{"compound": "CuScGe", "space_group": "P-62m, #189", "method": "DFT (r2SCAN)", "magnetization M [μB per atom]": 0.0}
{"compound": "Cs2TiCl6", "space_group": "Fm-3m", "method": "r²SCAN+rVV10", "shear modulus μ [GPa]": 8, "Young's modulus [GPa]": 21}
{"compound": "K4Cu3O5B", "space_group": "Pmmn, #59", "system": "temperature: 300", "method": "Boltzmann equation in r²SCAN+U", "mean fractional linewidth ⟨Γ/ω⟩ at T = 300 K from the r2SCAN+U phonon Boltzmann equation [%]": 8.33}
{"compound": "HgZn4Si5As10", "space_group": "I-4", "method": "r²SCANh, of the electrons alone, at long wavelengths", "index of refraction (n)": 3.288, "linear birefringence": 0.016}
{"compound": "Be2MgS3", "space_group": "P3m1, #156", "method": "hybrid DFT (HSE06)", "formation energy per atom [eV per atom]": -1.2}
{"compound": "ReTiSrNaO6", "space_group": "P4mm, #99", "method": "DFT (r2SCAN)", "bulk elastic modulus [GPa]": 172}
{"compound": "Al2GaSb3", "space_group": "Cc, #9", "method": "hybrid DFT (HSE06)", "theoretical band gap [eV]": 1.6}
{"compound": "Ti2B2C", "space_group": "P6_3/mmc, #194", "system": "spin-orbit: if heavy", "method": "DFT (r2SCAN)", "minimum over directions of the phonon-limited resistivity ρ at 300 K (r2SCAN, with SOC correction if any) [μΩ cm]": 7.45, "resistivity anisotropy ρ_max/ρ_min (r2SCAN, with any spin-orbit correction)": 1.33, "phonon contribution to the resistivity at 77 K from Ziman's formula with the r2SCAN functional and any spin-orbit coupling (SOC) correction [μΩ cm]": 0.24, "temperature coefficient of the phonon-limited resistivity at 300 K (r2SCAN, with any spin-orbit correction) [% per K]": 0.554, "r2SCAN Drude scattering time τ of electrons at 300 K, including any SOC correction [fs]": 49.7, "plasma frequency ωp (r²SCAN, with any spin-orbit correction) [eV]": 3.32}
{"compound": "TaHf2ScC4", "space_group": "R-3m, #166", "method": "DFT (r2SCAN)", "transport spin polarization (negative if minority spins dominate) [%]": 0.00, "minimum plasma frequency over all directions [eV]": 3.24, "maximum directional plasma frequency ωp,max [eV]": 3.62, "resistivity scaling figure of merit ρ0 × λ [10⁻¹⁶ Ω m²]": 25.7, "ρλ along the best axis [10⁻¹⁶ Ω m²]": 23.4, "resistivity–mean free path product along the least favorable axis [10⁻¹⁶ Ω m²]": 32.2}
{"compound": "BaSr4MgSiTe4", "space_group": "P4/nmm", "method": "DFT (r2SCAN)", "shear modulus μ [GPa]": 21, "Young's modulus [GPa]": 53}
{"compound": "Zr2B2C", "space_group": "R-3m, #166", "method": "DFT-PBEsol", "ρel-ph (T = 300 K, lowest-resistivity direction) [μΩ cm]": 6.68, "ratio of the largest to the smallest principal resistivity": 1.07, "resistivity due to phonon scattering at 77 K, calculated with Ziman's formula [μΩ cm]": 0.32, "phonon-limited TCR at 300 K [% per K]": 0.533, "Drude relaxation time at 300 K [fs]": 44.2, "ħω_p (PBEsol) [eV]": 3.98}
{"compound": "SnPt3S(100) slab", "space_group": "Pm-3m, #221", "method": "DFT (r2SCAN)", "remark": "perhaps lowered by a distortion", "surface energy [J/m^2]": 0.2}